First-principles data

Task: estimate the r2SCAN+U result for FeCrF<sub>6</sub> (No. 148).
Answer: Pugh's ratio B/G 0.84, speed of sound (longitudinal) 4.93 km/s, transverse sound velocity 3.34 km/s, average acoustic velocity 3.65 km/s, Debye temp. 473 K and minimum lattice thermal conductivity 1.2 W/m-K

Task: estimate the r2SCAN+U result for NbVO<sub>4</sub> (No. 14).
Answer: Pugh's ratio B/G 2.29, speed of sound (longitudinal) 7.66 km/s, transverse sound velocity 4.02 km/s, average acoustic velocity 4.50 km/s, Debye temp. 603 K and minimum lattice thermal conductivity 1.8 W/m-K